First-principles data

When the reaction SiMe3Cl → SiC3H9* + Cl* (SiMe3Cl = chlorotrimethylsilane) on bare (110) face of tungsten (1.13 nm² supercell) is calculated with r²SCAN+rVV10, the Si–Cl separation at the saddle point for the bond that breaks is 2.48 Å and the lower bound for the imaginary normal-mode frequency of the first-order saddle point is 165 1/cm.
When the etch step (*Ge)(*Si)(*SiCl)SiCl + HCl(g) → (*Ge)(*SiCl)SiCl2 + *SiH (HCl breaking the Si-Si back bond; Ge in place of one of the site's Si neighbours) on Si(100)(2×1) with two Cl atoms per dimer (one on each Si) (1.18 nm² surface cell) is calculated with r²SCAN+rVV10, the Si-Cl distance at the transition state (a bond that the reaction forms) is 2.94 Å, the Si-H distance at the transition state (a bond that the reaction forms) is 1.69 Å, the chlorine–hydrogen separation in the transition state for the bond that breaks is 1.83 Å, the TS bond distance of the Si–Si bond cleaved in the reaction is 2.72 Å and the lower limit for the imaginary reaction-coordinate frequency of the activated complex is 470 1/cm.
When the etch step (*O)3Si(SH) + HCl(g) → (*O)2SiCl(SH) + *OH (HCl breaking the Si-O back bond) on α-cristobalite SiO2(101) at a single-silanol coverage of 4.9 groups/nm² (1.63 nm² surface cell) is calculated with r²SCAN+rVV10, the Si-Cl distance at the transition state (a bond that the reaction forms) is 2.42 Å, the O-H distance at the transition state (a bond that the reaction forms) is 0.98 Å, the chlorine–hydrogen separation in the transition state for the bond that breaks is 2.19 Å and the silicon–oxygen separation in the transition state for the bond that breaks is 1.88 Å.
When the etch step (*N)2(*NH)Si(NH2) + HCl(g) + H2O(g) → (*N)2(*NH)SiCl + H2O(g) + NH3(g) (HCl replacing NH2, with H2O as the proton's relay) on β-Si3N4(0001) terminated with 6.0 NH2/nm² and 6.0 NH/nm² (1.50 nm² surface cell) is calculated with r²SCAN+rVV10 (remark: the saddle covers only a later part of the step), the Si-Cl separation at the saddle point (bond formed in the reaction) is 2.76 Å, the O-H separation at the saddle point (bond formed in the reaction) is 0.98 Å, the N-H separation at the saddle point (bond formed in the reaction) is 1.02 Å, the interatomic Cl-H distance in the activated complex (bond cleaved by the reaction) is 2.12 Å, the interatomic O-H distance in the activated complex (bond cleaved by the reaction) is 3.78 Å and the interatomic Si-N distance in the activated complex (bond cleaved by the reaction) is 2.81 Å.